Relaxed structures from a DFT study of F on N's site next to S on N's site in GaN (P63mc)

They can include metastable forms and reference structures, such as a clean host or a free molecule. Learned potentials proposed many of the starting structures, and made any amorphous part.

A periodic cell (FGa78N76S, charge +3), relaxed in HSE06:
156
Lattice="11.1469 -2.7582 5.178 -1.5924 -8.2745 10.356 6.3697 -5.5163 -10.356" pbc="T T T"
N 7.957 -6.458 -8.396
Ga 6.36 -7.365 -7.77
N 6.363 -7.357 -5.821
N 9.558 -7.355 -5.779
N 12.75 -7.351 -5.826
N 4.784 -4.601 -5.817
Ga 6.357 -9.195 -5.202
Ga 4.782 -6.435 -5.182
Ga 7.934 -6.425 -5.22
Ga 11.178 -6.419 -5.224
N 6.353 -9.186 -3.248
N 9.559 -9.217 -3.205
N 12.759 -9.186 -3.243
N 15.926 -9.195 -3.225
N 4.803 -6.428 -3.227
N 7.954 -6.426 -3.23
N 11.167 -6.427 -3.233
N 3.185 -3.678 -3.224
N 6.37 -3.674 -3.224
Ga 9.561 -7.348 -2.945
Ga 7.91 -10.144 -2.676
Ga 11.206 -10.149 -2.671
Ga 4.772 -10.12 -2.597
Ga 14.345 -10.115 -2.588
Ga 6.371 -7.363 -2.607
Ga 12.756 -7.361 -2.605
Ga 15.92 -7.36 -2.593
Ga 4.783 -4.592 -2.587
Ga 7.957 -4.579 -2.6
N 7.898 -10.14 -0.715
N 11.213 -10.143 -0.711
F 9.557 -7.385 -0.68
N 6.357 -12.881 -0.643
N 4.77 -10.114 -0.644
N 14.339 -10.113 -0.637
N 3.183 -7.36 -0.641
N 6.371 -7.364 -0.641
N 12.742 -7.365 -0.639
N 4.779 -4.598 -0.633
N 7.965 -4.58 -0.642
N 11.141 -4.587 -0.641
N 3.186 -1.836 -0.634
Ga 9.555 -9.43 -0.317
Ga 4.77 -11.954 -0.003
Ga 7.937 -11.992 -0.011
Ga 11.172 -11.996 -0.009
Ga 14.34 -11.956 -0.005
Ga 6.338 -9.203 0.001
Ga 12.77 -9.202 0.005
Ga 4.74 -6.431 0.005
Ga 14.375 -6.431 0.005
Ga 3.189 -3.668 0.012
Ga 6.341 -3.635 -0.002
Ga 1.596 -0.924 0.008
Ga 7.728 -6.29 0.084
Ga 11.386 -6.294 0.089
N 4.769 -11.954 1.95
N 7.93 -11.99 1.942
N 11.173 -11.991 1.944
N 14.334 -11.954 1.949
N 3.156 -9.191 1.945
N 6.31 -9.194 1.948
S 9.553 -9.159 1.895
N 6.353 -3.658 1.945
N 9.546 -14.699 1.958
N 12.796 -9.192 1.952
N 1.595 -6.433 1.964
N 4.779 -6.438 1.951
N 7.928 -6.376 1.961
N 11.185 -6.379 1.966
N 3.185 -3.677 1.965
N 9.559 -3.675 1.958
Ga 6.333 -12.911 2.585
Ga 9.551 -12.867 2.59
Ga 12.77 -12.915 2.587
Ga 4.712 -10.121 2.592
Ga 14.391 -10.123 2.587
Ga 3.179 -7.36 2.589
Ga 6.344 -7.366 2.618
Ga 12.771 -7.362 2.626
Ga 1.592 -4.597 2.593
Ga 4.775 -4.598 2.586
Ga 7.939 -4.516 2.612
Ga 11.176 -4.52 2.618
Ga 3.186 -1.841 2.594
Ga 6.366 -1.821 2.579
Ga 7.711 -10.251 2.684
Ga 11.394 -10.252 2.685
Ga 9.555 -7.049 2.691
N 14.333 -15.631 4.539
N 6.366 -12.866 4.538
N 9.555 -12.856 4.539
N 12.737 -12.876 4.537
N 1.587 -10.118 4.544
N 4.77 -10.113 4.541
N 3.186 -7.363 4.534
N 6.378 -7.361 4.548
N 1.589 -4.601 4.547
N 4.788 -4.605 4.543
N 7.965 -4.591 4.544
N 7.939 -10.125 4.572
N 11.169 -10.122 4.573
N 12.742 -7.354 4.558
N 9.555 -7.32 4.57
N 11.149 -4.594 4.551
Ga 3.188 -3.708 5.133
Ga 12.749 -14.712 5.178
Ga 7.959 -11.97 5.199
Ga 11.154 -11.969 5.201
Ga 14.323 -11.958 5.175
Ga 4.776 -11.947 5.179
Ga 3.182 -9.194 5.181
Ga 6.347 -9.191 5.207
Ga 9.552 -9.191 5.161
Ga 12.756 -9.185 5.209
Ga 4.774 -6.452 5.164
Ga 1.593 -6.448 5.155
Ga 7.943 -6.419 5.209
Ga 11.166 -6.422 5.213
Ga 6.377 -3.667 5.164
Ga 9.557 -3.67 5.187
N 12.737 -14.71 7.132
N 7.961 -11.959 7.141
N 11.139 -11.956 7.14
N 3.185 -9.195 7.131
N 6.368 -9.199 7.142
N 9.551 -9.195 7.106
N 1.595 -6.453 7.106
N 4.782 -6.459 7.111
N 7.958 -6.434 7.141
N 11.146 -6.442 7.145
Ga 9.553 -12.858 7.76
Ga 12.728 -12.874 7.769
Ga 1.6 -10.11 7.771
Ga 4.773 -10.108 7.767
Ga 7.966 -10.11 7.761
Ga 11.141 -10.108 7.754
Ga 3.186 -7.36 7.756
Ga 6.376 -7.365 7.767
Ga 9.55 -7.362 7.761
Ga 0.002 -7.348 7.76
N 4.774 -10.096 9.718
N 7.969 -10.119 9.712
N 11.141 -10.105 9.703
N 6.384 -7.364 9.715
N 9.552 -7.36 9.71
N 3.184 -7.34 9.718
Ga 6.38 -9.2 10.348
Ga 7.964 -11.932 10.371
Ga 11.172 -11.914 10.352
Ga 3.179 -9.187 10.358
Ga 9.554 -9.19 10.352
N 11.164 -11.937 12.299
N 6.379 -9.213 12.298
N 9.559 -9.194 12.303
Ga 7.971 -10.105 12.947

A periodic cell (FGa78N76S, charge +1), relaxed in HSE06:
156
Lattice="11.1469 -2.7582 5.178 -1.5924 -8.2745 10.356 6.3697 -5.5163 -10.356" pbc="T T T"
N 7.954 -6.437 -8.398
Ga 6.357 -7.357 -7.778
N 4.76 -4.613 -5.852
N 6.369 -7.351 -5.826
N 9.56 -7.358 -5.823
N 12.736 -7.36 -5.802
Ga 6.386 -9.167 -5.168
Ga 9.557 -9.193 -5.176
Ga 7.964 -6.455 -5.223
Ga 4.78 -6.437 -5.184
Ga 11.147 -6.439 -5.177
N 6.296 -3.633 -3.35
N 6.375 -9.166 -3.213
N 9.553 -9.195 -3.231
N 12.739 -9.204 -3.219
N 15.915 -9.202 -3.237
N 4.79 -6.426 -3.226
N 7.973 -6.431 -3.249
N 11.15 -6.446 -3.232
N 3.168 -3.672 -3.237
Ga 7.91 -4.561 -2.955
Ga 4.788 -10.084 -2.561
Ga 7.963 -10.102 -2.585
Ga 11.145 -10.112 -2.587
Ga 14.332 -10.124 -2.59
Ga 9.568 -7.363 -2.582
Ga 12.747 -7.365 -2.597
Ga 15.908 -7.363 -2.618
Ga 6.388 -7.325 -2.565
Ga 4.758 -4.583 -2.62
F 7.474 -4.118 -1.132
N 12.789 -7.403 -0.65
N 4.717 -4.576 -0.655
N 6.362 -12.866 -0.621
N 4.798 -10.075 -0.62
N 7.957 -10.1 -0.634
N 11.166 -10.127 -0.639
N 14.351 -10.141 -0.637
N 9.622 -7.443 -0.647
N 3.214 -7.339 -0.637
N 6.458 -7.263 -0.612
N 11.228 -4.683 -0.642
N 3.14 -1.834 -0.643
Ga 14.337 -11.965 0.011
Ga 4.772 -11.931 -0.008
Ga 7.937 -11.924 0.006
Ga 11.132 -11.934 -0.004
Ga 3.191 -9.175 0.001
Ga 9.572 -9.233 0.004
Ga 12.764 -9.224 -0.004
Ga 6.397 -9.135 0.001
Ga 11.21 -6.526 -0.012
Ga 4.811 -6.415 0.002
Ga 14.338 -6.438 -0.014
Ga 3.12 -3.672 -0.004
Ga 1.564 -0.912 0.011
Ga 8.13 -6.395 0.083
Ga 6.108 -3.515 0.062
Ga 9.504 -4.296 0.182
N 9.542 -14.713 1.946
N 4.766 -11.95 1.943
N 11.153 -11.959 1.944
N 3.171 -9.183 1.944
N 6.369 -9.189 1.948
N 12.751 -9.204 1.949
N 11.15 -6.449 1.949
N 3.178 -3.678 1.948
N 6.368 -3.677 1.944
N 14.337 -11.953 1.96
N 7.958 -11.949 1.959
N 9.566 -9.208 1.959
N 7.957 -6.482 2.041
N 1.591 -6.434 1.951
N 4.779 -6.431 1.951
N 9.565 -3.712 2.052
Ga 4.766 -10.102 2.548
Ga 6.358 -12.87 2.568
Ga 9.561 -12.872 2.571
Ga 12.744 -12.853 2.613
Ga 7.962 -10.103 2.577
Ga 11.161 -10.122 2.583
Ga 14.346 -10.108 2.59
Ga 6.358 -7.363 2.604
Ga 9.569 -7.373 2.609
Ga 12.738 -7.367 2.584
Ga 3.185 -7.35 2.582
Ga 1.587 -4.599 2.595
Ga 4.761 -4.607 2.601
Ga 7.955 -4.631 2.627
Ga 11.171 -4.619 2.633
Ga 3.175 -1.841 2.586
Ga 6.35 -1.834 2.624
N 14.331 -15.618 4.535
N 6.358 -12.871 4.53
N 9.578 -12.884 4.515
N 1.601 -10.115 4.536
N 4.763 -10.091 4.492
N 7.965 -10.103 4.539
N 11.166 -10.122 4.533
N 12.713 -7.364 4.536
N 3.2 -7.347 4.534
N 1.593 -4.592 4.547
N 4.776 -4.594 4.543
N 12.748 -12.861 4.551
N 9.558 -7.354 4.554
N 6.36 -7.349 4.552
N 7.944 -4.601 4.567
N 11.141 -4.607 4.571
Ga 7.987 -11.967 5.078
Ga 4.73 -11.925 5.073
Ga 6.343 -9.185 5.128
Ga 9.585 -9.188 5.141
Ga 12.741 -14.704 5.173
Ga 11.152 -11.953 5.181
Ga 3.178 -9.183 5.161
Ga 12.753 -9.198 5.176
Ga 1.631 -6.43 5.181
Ga 4.779 -6.431 5.184
Ga 7.958 -6.445 5.181
Ga 11.138 -6.442 5.195
Ga 6.364 -3.682 5.195
Ga 9.543 -3.674 5.167
N 7.975 -11.984 7.037
N 12.732 -14.706 7.119
N 11.134 -11.953 7.132
N 3.162 -9.174 7.116
N 6.336 -9.192 7.087
N 9.573 -9.192 7.098
N 7.961 -6.453 7.139
N 1.585 -6.424 7.132
N 4.773 -6.435 7.134
N 11.143 -6.442 7.143
Ga 7.955 -10.123 7.489
Ga 4.742 -10.1 7.732
Ga 9.557 -12.893 7.772
Ga 12.735 -12.871 7.763
Ga 1.58 -10.11 7.756
Ga 11.154 -10.119 7.764
Ga 0.014 -7.36 7.793
Ga 6.362 -7.357 7.757
Ga 9.555 -7.362 7.767
Ga 3.175 -7.341 7.764
N 11.195 -10.119 9.721
N 4.659 -10.031 9.703
N 9.573 -7.351 9.727
N 3.157 -7.316 9.718
N 6.356 -7.343 9.716
S 7.93 -10.319 9.753
Ga 11.153 -11.965 10.363
Ga 3.082 -9.131 10.353
Ga 6.155 -9.091 10.441
Ga 9.742 -9.115 10.446
N 11.138 -11.947 12.315
N 6.345 -9.185 12.347
N 9.574 -9.173 12.353
Ga 7.965 -10.125 12.935

A periodic cell (FGa78N76S, charge +3), relaxed in DD-r2SCAN (18.4% exact exchange):
156
Lattice="11.0986 -2.7462 5.1569 -1.5855 -8.2385 10.3138 6.342 -5.4924 -10.3138" pbc="T T T"
N 7.923 -6.43 -8.361
Ga 6.332 -7.332 -7.736
N 6.336 -7.324 -5.795
N 9.516 -7.323 -5.754
N 12.694 -7.318 -5.8
N 4.762 -4.58 -5.793
Ga 6.329 -9.154 -5.179
Ga 4.761 -6.407 -5.159
Ga 7.9 -6.396 -5.196
Ga 11.129 -6.391 -5.2
N 9.518 -9.175 -3.187
N 15.857 -9.155 -3.21
N 6.326 -9.145 -3.233
N 12.704 -9.145 -3.229
N 4.783 -6.399 -3.212
N 7.92 -6.397 -3.214
N 11.119 -6.398 -3.217
N 3.171 -3.661 -3.21
N 6.342 -3.658 -3.209
Ga 9.52 -7.314 -2.924
Ga 7.875 -10.1 -2.664
Ga 11.157 -10.104 -2.658
Ga 4.751 -10.076 -2.585
Ga 14.283 -10.07 -2.576
Ga 6.343 -7.33 -2.594
Ga 12.701 -7.329 -2.592
Ga 15.851 -7.328 -2.581
Ga 4.762 -4.571 -2.575
Ga 7.923 -4.558 -2.588
N 7.864 -10.094 -0.711
N 11.163 -10.097 -0.707
F 9.515 -7.347 -0.678
N 6.33 -12.824 -0.639
N 4.749 -10.07 -0.641
N 14.277 -10.068 -0.633
N 3.17 -7.327 -0.637
N 6.346 -7.332 -0.637
N 12.685 -7.333 -0.635
N 4.759 -4.577 -0.629
N 7.931 -4.56 -0.638
N 11.091 -4.568 -0.637
N 3.173 -1.828 -0.63
Ga 9.514 -9.383 -0.318
Ga 4.749 -11.902 -0.001
Ga 7.903 -11.939 -0.009
Ga 11.123 -11.942 -0.007
Ga 14.278 -11.903 -0.003
Ga 6.31 -9.163 0.002
Ga 12.715 -9.162 0.006
Ga 4.721 -6.402 0.007
Ga 14.311 -6.403 0.007
Ga 3.175 -3.651 0.013
Ga 6.315 -3.62 0
Ga 1.589 -0.92 0.01
Ga 7.7 -6.265 0.083
Ga 11.33 -6.269 0.088
N 4.748 -11.902 1.943
N 7.896 -11.937 1.936
N 11.125 -11.938 1.937
N 14.272 -11.901 1.942
N 3.142 -9.151 1.938
N 6.282 -9.154 1.941
N 12.741 -9.151 1.946
S 9.511 -9.117 1.886
N 4.759 -6.409 1.945
N 6.325 -3.641 1.939
N 9.505 -14.635 1.951
N 1.588 -6.404 1.958
N 11.136 -6.351 1.958
N 7.894 -6.348 1.953
N 3.171 -3.66 1.958
N 9.518 -3.658 1.951
Ga 6.306 -12.855 2.576
Ga 12.714 -12.859 2.579
Ga 9.509 -12.811 2.581
Ga 4.691 -10.077 2.583
Ga 14.328 -10.078 2.578
Ga 3.165 -7.327 2.58
Ga 6.317 -7.333 2.608
Ga 12.715 -7.33 2.617
Ga 1.585 -4.577 2.585
Ga 4.754 -4.577 2.578
Ga 7.904 -4.496 2.602
Ga 11.128 -4.5 2.609
Ga 3.172 -1.833 2.586
Ga 6.338 -1.812 2.57
Ga 7.678 -10.205 2.674
Ga 11.344 -10.206 2.675
Ga 9.514 -7.017 2.684
N 14.27 -15.562 4.522
N 6.339 -12.81 4.521
N 9.514 -12.8 4.522
N 12.681 -12.819 4.52
N 1.579 -10.074 4.527
N 4.75 -10.068 4.523
N 3.172 -7.33 4.516
N 6.351 -7.329 4.53
N 12.686 -7.321 4.54
N 1.583 -4.58 4.531
N 4.767 -4.584 4.527
N 7.931 -4.571 4.526
N 11.101 -4.574 4.534
N 7.905 -10.08 4.554
N 11.12 -10.077 4.556
N 9.514 -7.288 4.554
Ga 9.51 -9.151 5.143
Ga 1.586 -6.42 5.136
Ga 4.754 -6.423 5.145
Ga 3.174 -3.691 5.116
Ga 6.35 -3.651 5.144
Ga 12.693 -14.647 5.159
Ga 4.754 -11.894 5.159
Ga 7.925 -11.917 5.18
Ga 11.105 -11.917 5.181
Ga 14.26 -11.906 5.155
Ga 3.167 -9.154 5.162
Ga 6.319 -9.15 5.187
Ga 12.701 -9.145 5.189
Ga 7.908 -6.39 5.19
Ga 11.118 -6.393 5.194
Ga 9.516 -3.654 5.167
N 12.682 -14.646 7.104
N 7.926 -11.906 7.113
N 11.09 -11.903 7.112
N 3.171 -9.155 7.103
N 6.341 -9.159 7.114
N 9.509 -9.154 7.08
N 1.588 -6.424 7.078
N 4.761 -6.43 7.084
N 7.923 -6.405 7.114
N 11.098 -6.414 7.118
Ga 9.511 -12.801 7.731
Ga 12.673 -12.817 7.74
Ga 1.593 -10.065 7.741
Ga 4.752 -10.064 7.737
Ga 7.931 -10.066 7.732
Ga 11.093 -10.063 7.724
Ga 0.002 -7.316 7.73
Ga 3.172 -7.328 7.727
Ga 6.348 -7.333 7.738
Ga 9.509 -7.33 7.732
N 4.754 -10.052 9.68
N 7.934 -10.074 9.674
N 11.092 -10.061 9.665
N 3.17 -7.307 9.68
N 6.356 -7.331 9.677
N 9.51 -7.327 9.672
Ga 7.93 -11.879 10.33
Ga 11.123 -11.863 10.311
Ga 6.352 -9.159 10.308
Ga 3.165 -9.147 10.317
Ga 9.512 -9.149 10.311
N 11.115 -11.885 12.25
N 6.351 -9.172 12.249
N 9.517 -9.154 12.254
Ga 7.936 -10.061 12.896

A periodic cell (FGa78N76S, charge +1), relaxed in DD-r2SCAN (18.4% exact exchange):
156
Lattice="11.0986 -2.7462 5.1569 -1.5855 -8.2385 10.3138 6.342 -5.4924 -10.3138" pbc="T T T"
N 7.92 -6.409 -8.361
Ga 6.33 -7.325 -7.743
N 6.341 -7.319 -5.799
N 9.519 -7.326 -5.797
N 12.681 -7.329 -5.776
N 4.739 -4.593 -5.826
Ga 9.515 -9.153 -5.153
Ga 4.759 -6.409 -5.16
Ga 7.93 -6.427 -5.197
Ga 11.098 -6.412 -5.152
Ga 6.358 -9.128 -5.144
N 6.266 -3.616 -3.336
N 9.512 -9.155 -3.216
N 12.683 -9.165 -3.203
N 15.846 -9.162 -3.221
N 6.348 -9.125 -3.197
N 4.77 -6.398 -3.21
N 7.939 -6.402 -3.231
N 11.101 -6.418 -3.216
N 3.154 -3.656 -3.222
Ga 7.874 -4.539 -2.938
Ga 7.928 -10.058 -2.572
Ga 11.096 -10.068 -2.574
Ga 14.27 -10.081 -2.577
Ga 6.36 -7.292 -2.551
Ga 9.526 -7.331 -2.568
Ga 12.691 -7.334 -2.584
Ga 15.839 -7.331 -2.605
Ga 4.737 -4.563 -2.607
Ga 4.767 -10.04 -2.547
F 7.442 -4.082 -1.132
N 4.699 -4.556 -0.651
N 6.334 -12.81 -0.616
N 7.922 -10.056 -0.629
N 11.118 -10.083 -0.635
N 14.289 -10.097 -0.632
N 4.778 -10.031 -0.615
N 9.58 -7.411 -0.641
N 12.734 -7.372 -0.646
N 3.201 -7.306 -0.632
N 6.432 -7.228 -0.607
N 11.177 -4.664 -0.637
N 3.126 -1.826 -0.639
Ga 4.751 -11.878 -0.006
Ga 7.902 -11.872 0.009
Ga 11.083 -11.882 -0.002
Ga 14.275 -11.913 0.013
Ga 9.53 -9.192 0.007
Ga 12.709 -9.185 -0.001
Ga 3.177 -9.135 0.003
Ga 6.371 -9.093 0.004
Ga 11.162 -6.499 -0.01
Ga 4.791 -6.387 0.004
Ga 14.276 -6.41 -0.012
Ga 3.108 -3.657 -0.002
Ga 1.557 -0.908 0.014
Ga 8.098 -6.362 0.085
Ga 6.086 -3.5 0.062
Ga 9.458 -4.278 0.181
N 9.5 -14.65 1.94
N 4.745 -11.898 1.937
N 11.105 -11.908 1.938
N 12.696 -9.164 1.943
N 3.157 -9.143 1.939
N 6.341 -9.149 1.942
N 1.584 -6.406 1.945
N 4.758 -6.403 1.945
N 11.102 -6.422 1.943
N 3.165 -3.662 1.942
N 6.342 -3.662 1.937
N 7.924 -11.898 1.954
N 14.275 -11.902 1.954
N 9.525 -9.169 1.954
N 7.924 -6.455 2.035
N 9.523 -3.698 2.044
Ga 4.746 -10.058 2.54
Ga 6.33 -12.815 2.56
Ga 9.519 -12.817 2.564
Ga 12.689 -12.798 2.605
Ga 7.927 -10.06 2.57
Ga 11.113 -10.079 2.575
Ga 14.284 -10.064 2.582
Ga 3.172 -7.317 2.574
Ga 6.331 -7.331 2.595
Ga 9.527 -7.342 2.601
Ga 12.682 -7.335 2.576
Ga 1.581 -4.58 2.587
Ga 4.741 -4.586 2.592
Ga 7.92 -4.612 2.62
Ga 11.122 -4.6 2.623
Ga 3.161 -1.833 2.578
Ga 6.323 -1.827 2.616
N 14.269 -15.551 4.519
N 6.33 -12.816 4.513
N 9.537 -12.829 4.5
N 12.693 -12.805 4.535
N 1.594 -10.071 4.52
N 7.931 -10.06 4.523
N 11.118 -10.079 4.517
N 4.741 -10.047 4.475
N 3.186 -7.315 4.517
N 6.333 -7.317 4.535
N 9.517 -7.322 4.538
N 12.658 -7.333 4.52
N 1.586 -4.572 4.53
N 4.755 -4.573 4.526
N 7.91 -4.581 4.551
N 11.092 -4.587 4.554
Ga 4.709 -11.873 5.054
Ga 7.952 -11.915 5.06
Ga 3.163 -9.143 5.143
Ga 6.315 -9.145 5.11
Ga 9.544 -9.148 5.123
Ga 9.502 -3.658 5.149
Ga 12.686 -14.64 5.154
Ga 11.104 -11.902 5.163
Ga 12.699 -9.158 5.158
Ga 1.624 -6.402 5.162
Ga 4.759 -6.403 5.165
Ga 7.924 -6.417 5.163
Ga 11.089 -6.414 5.176
Ga 6.336 -3.666 5.176
N 7.94 -11.933 7.012
N 12.676 -14.642 7.092
N 11.085 -11.902 7.106
N 6.308 -9.152 7.06
N 9.532 -9.152 7.071
N 3.147 -9.134 7.089
N 1.578 -6.396 7.105
N 4.752 -6.407 7.107
N 7.926 -6.425 7.113
N 11.095 -6.414 7.116
Ga 7.921 -10.079 7.461
Ga 9.515 -12.838 7.743
Ga 12.679 -12.816 7.734
Ga 1.573 -10.066 7.727
Ga 4.72 -10.055 7.703
Ga 11.106 -10.076 7.735
Ga 3.16 -7.309 7.735
Ga 6.334 -7.326 7.728
Ga 9.514 -7.33 7.739
Ga 0.013 -7.328 7.764
S 7.894 -10.274 9.715
N 11.146 -10.076 9.683
N 4.638 -9.986 9.665
N 3.142 -7.283 9.681
N 6.328 -7.31 9.678
N 9.531 -7.32 9.69
Ga 11.103 -11.914 10.324
Ga 3.067 -9.09 10.314
Ga 6.127 -9.052 10.401
Ga 9.699 -9.076 10.406
N 11.089 -11.895 12.267
N 6.317 -9.145 12.299
N 9.532 -9.134 12.306
Ga 7.93 -10.082 12.885

A periodic cell (FGa78N76S, charge +3), relaxed in r2SCAN:
156
Lattice="11.1433 -2.7573 5.1844 -1.5919 -8.2718 10.3687 6.3676 -5.5145 -10.3687" pbc="T T T"
N 7.954 -6.455 -8.407
Ga 6.358 -7.361 -7.777
N 6.361 -7.354 -5.827
N 9.555 -7.352 -5.789
N 12.745 -7.347 -5.832
N 4.781 -4.599 -5.824
Ga 6.355 -9.191 -5.205
Ga 4.78 -6.433 -5.185
Ga 7.933 -6.423 -5.223
Ga 11.173 -6.417 -5.226
N 6.351 -9.182 -3.252
N 9.556 -9.214 -3.208
N 12.755 -9.182 -3.247
N 15.92 -9.192 -3.228
N 4.802 -6.425 -3.23
N 7.952 -6.423 -3.232
N 11.164 -6.424 -3.235
N 3.185 -3.676 -3.227
N 6.368 -3.673 -3.227
Ga 9.558 -7.345 -2.933
Ga 7.908 -10.14 -2.677
Ga 11.202 -10.144 -2.672
Ga 4.77 -10.116 -2.598
Ga 14.341 -10.111 -2.589
Ga 6.369 -7.36 -2.607
Ga 12.752 -7.359 -2.605
Ga 15.914 -7.357 -2.593
Ga 4.782 -4.59 -2.588
Ga 7.955 -4.576 -2.601
N 7.894 -10.136 -0.716
N 11.211 -10.139 -0.712
F 9.554 -7.373 -0.683
N 6.355 -12.875 -0.644
N 4.769 -10.11 -0.644
N 14.334 -10.109 -0.637
N 3.184 -7.356 -0.64
N 6.371 -7.362 -0.642
N 12.737 -7.363 -0.639
N 4.778 -4.595 -0.633
N 7.964 -4.577 -0.643
N 11.136 -4.585 -0.641
N 3.185 -1.835 -0.634
Ga 9.552 -9.427 -0.313
Ga 7.935 -11.988 -0.008
Ga 11.168 -11.992 -0.006
Ga 14.336 -11.951 -0.002
Ga 4.768 -11.95 0
Ga 6.336 -9.2 0.004
Ga 12.766 -9.199 0.008
Ga 4.741 -6.427 0.009
Ga 14.368 -6.428 0.008
Ga 3.188 -3.666 0.014
Ga 6.34 -3.635 0.001
Ga 1.596 -0.923 0.01
Ga 7.732 -6.291 0.084
Ga 11.375 -6.294 0.089
N 7.928 -11.986 1.945
N 11.169 -11.987 1.947
N 3.155 -9.188 1.948
S 9.55 -9.154 1.897
N 6.35 -3.655 1.949
N 9.543 -14.694 1.96
N 4.767 -11.95 1.953
N 14.33 -11.95 1.951
N 6.306 -9.19 1.951
N 12.793 -9.188 1.955
N 1.594 -6.43 1.967
N 4.777 -6.435 1.955
N 7.925 -6.373 1.964
N 11.182 -6.376 1.969
N 3.184 -3.675 1.966
N 9.556 -3.672 1.961
Ga 6.331 -12.907 2.591
Ga 9.548 -12.863 2.596
Ga 12.766 -12.91 2.594
Ga 4.71 -10.118 2.598
Ga 14.386 -10.119 2.594
Ga 3.178 -7.357 2.595
Ga 6.342 -7.362 2.623
Ga 12.767 -7.359 2.631
Ga 1.591 -4.595 2.599
Ga 4.773 -4.595 2.593
Ga 7.936 -4.513 2.617
Ga 11.172 -4.518 2.623
Ga 3.185 -1.84 2.599
Ga 6.364 -1.819 2.585
Ga 7.709 -10.246 2.689
Ga 11.389 -10.247 2.69
Ga 9.552 -7.047 2.696
N 14.328 -15.624 4.546
N 6.364 -12.862 4.545
N 9.552 -12.852 4.545
N 12.733 -12.871 4.543
N 4.769 -10.109 4.547
N 3.185 -7.36 4.54
N 4.786 -4.602 4.549
N 7.963 -4.589 4.55
N 1.586 -10.114 4.55
N 7.936 -10.121 4.578
N 11.166 -10.118 4.579
N 6.376 -7.358 4.553
N 12.738 -7.351 4.563
N 9.552 -7.317 4.576
N 1.589 -4.599 4.553
N 11.146 -4.591 4.557
Ga 3.187 -3.705 5.143
Ga 12.744 -14.706 5.187
Ga 7.956 -11.966 5.208
Ga 11.15 -11.965 5.21
Ga 14.318 -11.954 5.184
Ga 4.773 -11.943 5.188
Ga 3.18 -9.19 5.191
Ga 6.345 -9.187 5.215
Ga 9.549 -9.188 5.169
Ga 12.752 -9.182 5.217
Ga 1.593 -6.445 5.164
Ga 4.772 -6.449 5.173
Ga 7.94 -6.416 5.217
Ga 11.163 -6.419 5.221
Ga 6.375 -3.665 5.173
Ga 9.554 -3.669 5.196
N 12.733 -14.705 7.141
N 11.135 -11.951 7.149
N 3.184 -9.192 7.14
N 9.547 -9.191 7.115
N 1.595 -6.45 7.115
N 4.78 -6.456 7.12
N 7.958 -11.954 7.15
N 6.366 -9.195 7.151
N 7.955 -6.431 7.15
N 11.142 -6.44 7.154
Ga 9.549 -12.853 7.772
Ga 12.724 -12.869 7.782
Ga 1.6 -10.106 7.783
Ga 4.772 -10.104 7.779
Ga 7.963 -10.106 7.773
Ga 11.138 -10.104 7.766
Ga 3.185 -7.357 7.769
Ga 6.373 -7.362 7.779
Ga 9.547 -7.359 7.773
Ga 0.002 -7.344 7.772
N 4.773 -10.093 9.73
N 7.966 -10.114 9.724
N 11.137 -10.102 9.715
N 6.382 -7.36 9.727
N 9.548 -7.357 9.721
N 3.183 -7.338 9.731
Ga 7.962 -11.927 10.386
Ga 11.168 -11.911 10.367
Ga 3.178 -9.184 10.373
Ga 6.378 -9.196 10.364
Ga 9.551 -9.186 10.367
N 11.161 -11.932 12.315
N 6.377 -9.209 12.313
N 9.556 -9.19 12.318
Ga 7.968 -10.101 12.966
